- Ti₂VCN₂ (I4mm), neutral point defect v_C, 30-site supercell: vdW-DF2 DOS within ~0.4 eV of EF 0.550 states/eV per atom
- α-cristobalite BeF2 (P41212), neutral F interstitial, 48-atom cell, Be-rich: BEEF-vdW (remark: doubtful: it includes the strain energy of another functional's geometry) formation energy 6.30 eV
- (100) ScZrIn surface (I4mm), slab thickness = 8.2 Å: DFT-LDA DOS within ~0.2 eV of EF 1.122 states/eV per atom
- V₃B₄ (Immm): GGA-PBEsol E_form -0.88 eV per atom [experimental value: formation enthalpy = -486.6 kJ/mol, or -0.72047 eV/atom (298 K)]
- (100) YHfSb surface (P4/nmm), slab thickness = 8.5 Å: HSE12s computed electronic band gap 0.00 eV
- Sc5Ni2Bi (I4/mcm), neutral Bi vacancy, 32-atom cell: HSE DOS within ~0.4 eV of EF 0.708 states/eV per atom
- (001) Sr₂Sc₂O₅ surface (C2/m), slab thickness = 11.1 Å: SevenNet-l3i5+D3(BJ) (machine-learned potential) (remark: doubtful: the cells may differ in a second way, such as a distortion that only some of them made, so their differences needn't come from the stated change) γ_surf 1.26 J/m²
- Nb₆FeSn₂ (P31m), point defect Ge_Sn, 1 in every 6 substituted: r²SCAN energy of substitution -1.03 eV
- D022 TaPd3 (I4/mmm), Zn substituting for Pd (site 1 of 2), 1 in 27: HSE DOS within ~0.4 eV of EF 0.276 states/eV per atom
- InAl₆Sb₇ (R3m), neutral point defect V_Sb (site 1 of 7), 42-site supercell: BEEF-vdW (remark: doubtful) net spin magnetisation per cell 0.333 μ_B, maximum site-projected spin moment 0.025 μ_B
- sodalite-type Ca₄Al₆O₁₃, point defect Sb_Ca, 1 in every 8 substituted: r²SCAN net spin magnetisation per cell 1 μ_B, maximum site-projected spin moment 0.233 μ_B
- Pt₃PdSe₈, two-dimensional crystal: MS1 ionisation energy 5.72 eV
- Sc₃CoPd₂ (P4/mmm), point defect Ni_Co, 1 in every 4 substituted: GGA-PBEsol (remark: doubtful) net spin magnetisation per cell 1.371 μ_B
- (001) CrAl₈ surface (I4/mmm), slab thickness = 3.9 Å: PBEsol+DMFT long-time d-shell moment in the paramagnet (maximum over sites) 3.962 μ_B, max. d-shell μ_inst 4.104 μ_B
- CaCuF₆ (R3̄), neutral point defect V_Ca, 32-atom supercell, elemental reference states: r2SCAN+D3(BJ) (remark: doubtful: it includes the strain energy of another functional's geometry) formation energy 13.93 eV
- V₂IrC (P6₃/mmc): vdW-DF-C09 DOS within ~0.2 eV of EF 0.622 states/eV per atom
- SrIrZnGa (R3m): HSE DOS within ~0.4 eV of EF 0.397 states/eV per atom
- (100) Zn₂InAl₂ surface (I4/mmm), slab thickness = 7.9 Å: GGA-PBEsol (remark: doubtful) DOS within ~0.2 eV of EF 0.348 states/eV per atom
- Zr₂GaSb₃ (P4̄m2), neutral point defect V_Sb (9-fold site), 24-site supercell: GGA-PBEsol DOS within ~0.4 eV of EF 0.479 states/eV per atom
- WCo2Ga (P4/mmm), neutral Ga-on-W antisite, 32-atom cell, from the pure elements: GGA-PBEsol formation energy 0.19 eV
- (010) CuAsTe₃ surface (Cmc2₁), slab thickness = 9.3 Å: HSE computed electronic band gap 0.00 eV
- chalcopyrite CuInS₂ (I4̄2d), point defect Rh_Cu, 1 in every 8 substituted: r²SCAN lattice parameter a 5.555 Å, cell parameter along the c axis 11.11 Å, mean distance between the dopant and its 4 nearest neighbours 2.369 Å, volume change per atom 0.980 %
- N₂S₃Cl₂ (P2₁), two-dimensional crystal, N = 3 layers: r2SCAN+D3(BJ) (remark: doubtful) ionisation energy 5.75 eV
- Sr2Fe3O3S2 (Pbam), N substituting for S, 1 in 8: HSE energy of substitution 4.13 eV